Computed values

AsTaTe in P4/nmm, no. 129, on the lattice of TaAsSe; SCAN; density of states within about 0.2 eV of the Fermi energy: 0.713 states/eV per atom
WTiMoS6 in P3m1; HSEsol; calculated bandgap energy: 0.00 eV
Zn5S3Se2 in R3m, -2.25% uniaxial strain along [0001], other dimensions held; vdW-DF2; hole eff. mass (directional harmonic avg.): 0.354 m0; elastic strain energy: 4.236 meV per atom; stress along the uniaxial loading direction (positive for tension): -2.682 GPa
TiP-type AsHf in P6$_{3}$/mmc, no. 194; r²SCAN; volume: 19.7 Å³/atom
Al$_{3}$Pd$_{2}$U in P6/mmm, no. 191; PBEsol+D3(BJ)-ATM (remark: not the ground state); ΔE$_{f}$: -0.47 eV/atom
Ge$_{3}$MnRu$_{4}$ in I4/mmm, no. 139; r²SCAN; volume: 13.5 Å³/atom
ZnAs2 in P-3m1; r²SCAN; lattice constant a: 3.677 Å; unit cell dimension c: 4.830 Å; mass per unit volume: 6.320 g/cm³; nearest-neighbor distance averaged over all atoms: 2.645 Å; minimum pair distance r$_{min}$ around Zn sites: 2.684 Å; vs experiment: ZnAs2 (orthorhombic): density = 5.08 g/cm³
AlAuS$_{2}$ in I$\bar{4}$2d, no. 122; HSE06; volume: 20.8 Å³/atom
CCa$_{2}$Ni$_{6}$Sn in R$\bar{3}$m, no. 166, -1.2% biaxial strain in the (0001) plane; PBEsol+DMFT; maximum dynamically screened moment of a d shell in the paramagnetic state: 0.059 μ_B; highest instantaneous on-site magnetic moment of the d electrons: 0.981 μ_B; quasiparticle mass enhancement factor m*/m$_{b}$: 1.316
Cu$_{2}$In$_{2}$SbSn in R3m, no. 160; PBEsol; G$_{VRH}$: 19.86 GPa; polycrystalline Young's modulus (Hill): 54.66 GPa; elastic tensor component C$_{11}$: 101.3 GPa; elastic tensor component C$_{12}$: 57.25 GPa; elastic tensor component C$_{13}$: 63.12 GPa; elastic tensor component C$_{33}$: 92.81 GPa
SiTi in P4/mmm, no. 123; PBEsol+DMFT; maximum dynamically screened moment of a d shell in the paramagnetic state: 0.075 μ_B; highest instantaneous on-site magnetic moment of the d electrons: 1.616 μ_B; quasiparticle mass enhancement factor m*/m$_{b}$: 1.137
Cd$_{2}$Mg$_{2}$S$_{3}$Se in Cmm2, no. 35; GAM; bulk modulus K: 48 GPa